Calculated properties

Q: What does DD-RSH-CAM give for an Ir atom occupying an Al lattice site (IrAl) in cubic aluminum arsenide?
A: The nearest-neighbour Ir–As distance, charge state +2 is 2.37 Å, the Ir off-site displacement, q = +2 is 0.06 Å, the nearest-neighbour Ir–As distance, charge state 0 is 2.38 Å, the Ir off-site displacement, q = 0 is 0.24 Å, the nearest-neighbour Ir–As distance, charge state -1 is 2.43 Å and the Ir off-site displacement, q = -1 is 0.02 Å.